Compound  Symmetry  Method  Result
Sm2Cr2C3  C2/m, No. 12  DFT-r2SCAN  EFG V_zz (Cr) 2.09 ×10²¹ V/m²; EFG asymmetry parameter η at the Cr site 0.33; Cr NQCC (absolute value) 7.58 MHz; frequency of the uppermost Cr NQR line 3.86 MHz
Ti4Cu2Ga5  P2/m, No. 10  DFT-r2SCAN  EFG V_zz (Cu) -3.00 ×10²¹ V/m²; EFG asymmetry parameter η at the Cu site 0.83; Cu NQCC (absolute value) 16.0 MHz; frequency of the uppermost Cu NQR line 8.86 MHz
WMn2B4  Immm, No. 71  DFT-r2SCAN  EFG V_zz (W) 9.64 ×10²¹ V/m²; EFG asymmetry parameter η at the W site 0.14; EFG V_zz (Mn) -1.65 ×10²¹ V/m²; EFG asymmetry parameter η at the Mn site 0.28; Mn NQCC (absolute value) 13.2 MHz; frequency of the uppermost Mn NQR line 3.89 MHz
Ca2ZnFeSi4O12  C2, No. 5  r²SCAN+U  EFG V_zz (Zn) 1.25 ×10²¹ V/m²; EFG asymmetry parameter η at the Zn site 0.22; Zn NQCC (absolute value) 3.68 MHz; frequency of the uppermost Zn NQR line 1.09 MHz; EFG V_zz (Fe) 20.1 ×10²¹ V/m²; EFG asymmetry parameter η at the Fe site 0.15
NaCeCuCl6  C2/c  r²SCAN+rVV10  EFG V_zz (Na) -0.51 ×10²¹ V/m²; EFG asymmetry parameter η at the Na site 0.26; Na NQCC (absolute value) 1.29 MHz; frequency of the uppermost Na NQR line 0.653 MHz; EFG V_zz (Cu) -11.9 ×10²¹ V/m²; EFG asymmetry parameter η at the Cu site 0.05
NbPt12Al3  P4/mmm, No. 123  DFT-r2SCAN  EFG V_zz (Nb) 1.06 ×10²¹ V/m²; EFG asymmetry parameter η at the Nb site 0.00; Nb NQCC (absolute value) 8.21 MHz; frequency of the uppermost Nb NQR line 1.37 MHz
Sc4CoRhCu2  R-3m, No. 166  DFT-r2SCAN  EFG V_zz (Cu) 0.20 ×10²¹ V/m²; EFG asymmetry parameter η at the Cu site 0.00; Cu NQCC (absolute value) 1.06 MHz; frequency of the uppermost Cu NQR line 0.530 MHz
Li2CeYF8  I-4, No. 82  r²SCAN+U  EFG V_zz (Y) -2.21 ×10²¹ V/m²; EFG asymmetry parameter η at the Y site 0.00
Sc6As3P2Se  C2/m, No. 12  DFT-r2SCAN  EFG V_zz (P) -0.18 ×10²¹ V/m²; EFG asymmetry parameter η at the P site 0.24; EFG V_zz (Se) -1.17 ×10²¹ V/m²; EFG asymmetry parameter η at the Se site 0.15
Mg3Pd4Al2  P-3m1  DFT-r2SCAN  EFG V_zz (Al) 0.74 ×10²¹ V/m²; EFG asymmetry parameter η at the Al site 0.00; Al NQCC (absolute value) 2.64 MHz; frequency of the uppermost Al NQR line 0.791 MHz
Ag4MnSb2S6  P21/c  DFT-r2SCAN  EFG V_zz (Mn) 1.56 ×10²¹ V/m²; EFG asymmetry parameter η at the Mn site 0.72; Mn NQCC (absolute value) 12.5 MHz; frequency of the uppermost Mn NQR line 3.45 MHz; EFG V_zz (Sb) -24.4 ×10²¹ V/m²; EFG asymmetry parameter η at the Sb site 0.18
Mg4Ag5  Immm, No. 71  DFT-r2SCAN  EFG V_zz (Mg) 0.19 ×10²¹ V/m²; EFG asymmetry parameter η at the Mg site 0.09; Mg NQCC (absolute value) 0.915 MHz; frequency of the uppermost Mg NQR line 0.274 MHz